Calculations on Bi5Zr2O12 (space group C2/m) with r²SCAN+rVV10 (remark: the magnetic order is undecided) yield a maximum atomic magnetic moment μ_max of 0.14 Bohr magnetons, a saturation magnetic polarisation J_s of 0.04 T, a Fermi-level spin polarization magnitude of 3 % and an energetic preference for ferromagnetism over the lowest-lying alternative ordering of 2 meV per magnetic atom.
Calculations on a (113)-oriented surface of Fe2CoSi (space group No. 129) with r2SCAN meta-GGA yield a surface energy γ of 2.45 J m⁻².